Computed values

At the transition-state theory on HSE06-D3(BJ)//r2SCAN+rVV10 level, the reaction Mo(CO)6 → Mo(CO)5* + CO on dehydrated surface of amorphous SiO2 bearing strained, exposed Si centers and 1.4 free OH groups per square nanometer (cell footprint 1.45 nm², gas pressure set to 10 Pa) (remark: r2SCAN+rVV10 missed its lab check on sticking probabilities; one patch of a glass that a learned potential made; the slab has a lower form) shows a log10 of the net rate per site in s⁻¹, ignoring competing reactions (150 °C) of -7.1, a log10 of the net rate per site in s⁻¹, ignoring competing reactions (250 °C) of -5.7, a log10 of the net rate per site in s⁻¹, ignoring competing reactions (350 °C) of -4.8 and a log10 of the net rate per site in s⁻¹, ignoring competing reactions (450 °C) of -4.1.